Within r2SCAN+D3(BJ), Zr3TaNb8 in R3m (+1% biaxial strain in the (10-10) plane) is found to have an average DOS within approximately ±0.4 eV of the Fermi level of 1.419 states/eV per atom, a strain energy per atom of 1.635 meV per atom and an average in-plane normal stress (+ tensile, − compressive) of 1.415 GPa. orthorhombic SnNiLa2 in Pnma was studied in HSE, where its average DOS within approximately ±0.4 eV of the Fermi level equals 0.517 states/eV per atom. Within GGA-PBEsol, trigonal NbZr2Hf3N6 in P3m1 (remark: without LO-TO splitting) is found to have an ω_max(Γ) of 661 cm⁻¹. Within evGW0@r2SCAN, trigonal ZrAs2O6F2 in P-3m1 is found to have a calculated band gap of 7.32 eV. orthorhombic Ga2CuTe4 in Ama2 was studied in GGA-PBEsol, where its average DOS within approximately ±0.4 eV of the Fermi level equals 0.349 states/eV per atom and its total energy with respect to the I-42m-ordered phase equals -1.413 meV per atom. orthorhombic Fe5B2 in Cmmm was studied in SevenNet-0 (machine-learned potential) (remark: without LO-TO splitting), where its ω_max(Γ) equals 675 cm⁻¹. trigonal HgSnS2 in P3m1 (under 2 GPa) was studied in SCAN, where its me* equals 0.37 m0. Within HLE17, CuTa2O6 in P42/mnm is found to have a magnetic moment of 0.11 μ_B/atom. Within HSE, cubic ZnLi3 in Fm-3m is found to have an average DOS within approximately ±0.2 eV of the Fermi level of 0.381 states/eV per atom and a mean carrier speed at the Fermi energy of 8.874 10⁵ m/s. Within PET-MAD-S 1.6 (machine-learned potential), orthorhombic Pt6Pd2Si in Immm (uniaxial [010] strain of -1%) is found to have an average volume per atom of 14.9 Å³ per atom. Within r²SCAN, triclinic AuAg3S6 in P1 is found to have an average volume per atom of 20.9 Å³ per atom. BaO in P63mc was studied in HSE06+BSE, where its n(589 nm) with excitonic effects equals 2.072. Experiment gives BaO (Fm-3m) a refractive index of 1.98 (at 589.3 nm, 293 K). Within HSE, Hf4TiMo in Amm2 (at 8 GPa) is found to have a calculated band gap of 0.00 eV. Within GGA-PBEsol, tetragonal AlTlIr4Mn2 in P4/mmm (remark: not the ground state; doubtful) is found to have a magnetocrystalline anisotropy energy (MAE, easy axis positive) of 0.260 meV per atom and a magnetocrystalline anisotropy constant K (K > 0 for an easy axis) of 2.891 MJ/m³. Within HSE, orthorhombic BiAu2Ba4P in Pmmm is found to have an E_f of -0.95 eV/atom. Within PET-MAD-S 1.6 (machine-learned potential), orthorhombic WAlN3 in Pmc2_1 (remark: without LO-TO splitting) is found to have an ω_max(Γ) of 933 cm⁻¹. orthorhombic La2S2HF in Pmmn was studied in AM05 (remark: doubtful: it includes the strain energy of another functional's geometry), where its total energy with respect to the P-6m2-ordered phase equals -4.470 meV per atom. Within r2SCAN-L, tetragonal Na2GeMoN4 in I-4 is found to have an average volume per atom of 14.1 Å³ per atom. rhombohedral Ga4V8BC3 in R3m was studied in revTPSS, where its average DOS within approximately ±0.4 eV of the Fermi level equals 0.517 states/eV per atom. Within GGA-PBEsol, tetragonal NbHfN in P4/nmm is found to have a compression modulus of 224 GPa. Within r2SCANh, rhombohedral Zn3HgS2Te2 in R3m is found to have a calculated band gap of 0.21 eV. Within HSE, MgZr4N5 in Immm (+3% biaxial strain in the (001) plane, other dimensions held) is found to have an average DOS within approximately ±0.2 eV of the Fermi level of 0.220 states/eV per atom, a strain energy per atom of 37.83 meV per atom and an average in-plane normal stress (+ tensile, − compressive) of 16.21 GPa. Within rVV10, CHCl3 in P63 (at 8 GPa) is found to have a me* of 1.03 m0. tetragonal CrNb4 in I4/m was studied in GGA-PBEsol, where its average DOS within approximately ±0.2 eV of the Fermi level equals 1.230 states/eV per atom.